YCu2Ga2 (space group I4/mmm), substitutional Sr impurity at the Y site (Sr_Y), 1 in 5 by DFT-PBEsol (remark: doubtful: the average over energy may be far from the value at the Fermi level itself, and can even change the other way) -> D(E) averaged from about 0.4 eV below to about 0.4 eV above EF 0.497 states/eV per atom
Mg2MnNi3 (space group P6_3/mmc), neutral Mn vacancy (V_Mn), 36-atom cell by DFT-HSE06 -> D(E) averaged from about 0.4 eV below to about 0.4 eV above EF 0.419 states/eV per atom, spin polarization near the Fermi level -23.10 %, total magnetic moment per cell 24.2 μ_B, largest atomic spin magnetic moment 3.956 μ_B
Ba3CaRh2O9 (space group P-3m1), substitutional C impurity at the O site (C_O) (next to 1 Rh), 1 in 18 by r²SCAN+rVV10 -> D(E) averaged from about 0.4 eV below to about 0.4 eV above EF 0.270 states/eV per atom, spin polarization near the Fermi level -79.47 %, total magnetic moment per cell 5.999 μ_B, largest atomic spin magnetic moment 1.030 μ_B
Zr5Co2Ga (space group I4/mcm), substitutional Zn impurity at the Ga site (Zn_Ga), 1 in 4 by DFT (LDA) -> D(E) averaged from about 0.4 eV below to about 0.4 eV above EF 1.218 states/eV per atom
AuCu2AlS4 (space group I-42m), substitutional Cd impurity at the Al site (Cd_Al), 1 in 4 by SOGGA -> D(E) averaged from about 0.4 eV below to about 0.4 eV above EF 0.620 states/eV per atom
Ti2AlSn (space group P4/mmm), neutral C interstitial, 32-atom cell by vdW-DF-cx -> D(E) averaged from about 0.4 eV below to about 0.4 eV above EF 0.757 states/eV per atom
rock-salt ZrN, substitutional Ru impurity at the Zr site (Ru_Zr), 12.5% Ru by DFT-r2SCAN -> D(E) averaged from about 0.4 eV below to about 0.4 eV above EF 0.338 states/eV per atom
SnPtGe (space group F-43m), neutral Sn vacancy, 24-atom cell by DFT-HSE06 -> D(E) averaged from about 0.4 eV below to about 0.4 eV above EF 0.293 states/eV per atom
TiNb6Ga (space group Amm2), substitutional Si impurity at the Ga site (Si_Ga), 1 in 4 by HSE03 -> D(E) averaged from about 0.4 eV below to about 0.4 eV above EF 0.907 states/eV per atom
IrCoNi2Al4 (space group Pmm2) by DFT-PBEsol (remark: doubtful: the average over energy may be far from the value at the Fermi level itself, and can even change the other way) -> D(E) averaged from about 0.4 eV below to about 0.4 eV above EF 0.470 states/eV per atom
MgCo6P4 (space group P-6m2) by r²SCAN+rVV10 -> D(E) averaged from about 0.4 eV below to about 0.4 eV above EF 0.537 states/eV per atom
Ba2Au (space group I4/mmm), neutral Ba vacancy, 27-atom cell by DFT-HSE06 -> D(E) averaged from about 0.4 eV below to about 0.4 eV above EF 0.825 states/eV per atom
PtSn2V2Se10 (space group Cm) by rVV10 (remark: doubtful) -> D(E) averaged from about 0.4 eV below to about 0.4 eV above EF 0.581 states/eV per atom, spin polarization near the Fermi level 0.44 %, largest atomic spin magnetic moment 1.206 μ_B
PdCuP2O7 (space group C2) by vdW-DF-cx (remark: not the ground state) -> D(E) averaged from about 0.4 eV below to about 0.4 eV above EF 0.452 states/eV per atom, largest atomic spin magnetic moment 0.001 μ_B
Ag2CuSn (space group P4/mmm), neutral Cu vacancy (V_Cu), 32-atom cell by DFT-PBEsol -> D(E) averaged from about 0.4 eV below to about 0.4 eV above EF 0.309 states/eV per atom
W2RuNi (space group P4/mmm), substitutional Ir impurity at the Ru site (Ir_Ru), 1 in 8 by DFT (LDA) -> D(E) averaged from about 0.4 eV below to about 0.4 eV above EF 0.613 states/eV per atom
Y5S6 (space group C2/m) by r²SCAN+SOC -> D(E) averaged from about 0.4 eV below to about 0.4 eV above EF 0.346 states/eV per atom
Ta2Nb4As3P3 (space group Cm), O substituting for P (next to 5 Nb and 1 Ta), 1 in 9 by DFT-PBEsol -> D(E) averaged from about 0.4 eV below to about 0.4 eV above EF 0.271 states/eV per atom
CrPtPd6 (space group P4/mmm), neutral Pd vacancy (V_Pd) (site 2 of 2), 32-atom cell by DFT-PBEsol -> D(E) averaged from about 0.4 eV below to about 0.4 eV above EF 1.323 states/eV per atom, spin polarization near the Fermi level 30.49 %, largest atomic spin magnetic moment 2.798 μ_B
Pt3Ni5Ge3Si5 (space group Cm) by DFT-PBEsol -> D(E) averaged from about 0.4 eV below to about 0.4 eV above EF 0.310 states/eV per atom
güggenite (MgCu2O3), substitutional Ta impurity at the Mg site (Ta_Mg), 1 in 8 by DFT-PBEsol -> D(E) averaged from about 0.4 eV below to about 0.4 eV above EF 0.422 states/eV per atom
MgAg6Bi (space group P-6m2) by DFT-HSE06 -> D(E) averaged from about 0.4 eV below to about 0.4 eV above EF 0.300 states/eV per atom
LaGa2Al2 (space group I4/mmm), substitutional Lu impurity at the La site (Lu_La), 1 in 9 by optB88-vdW -> D(E) averaged from about 0.4 eV below to about 0.4 eV above EF 0.420 states/eV per atom
La8AsTe4S3 (space group R-3m), Br substituting for S, 1 in 6 by DFT (LDA) -> D(E) averaged from about 0.4 eV below to about 0.4 eV above EF 0.424 states/eV per atom